Calculated properties

low-density amorphous InGaZnO₄ (5.24 g/cm³), Zn atom (bonded to 3 O; 3.66 Å from the defect) at interstitial H (charge -1; as H on metal; nearest metals In at 1.7 Å, Ga at 3.1 Å, Ga at 3.5 Å, Zn at 3.7 Å and Ga at 3.7 Å) / HSE06 on r2SCAN geometries (remark: such values missed their lab check; a learned potential made the glass; usually not the lowest form at this charge) / ⁶⁷Zn quadrupolar coupling constant C_Q: 48.8 MHz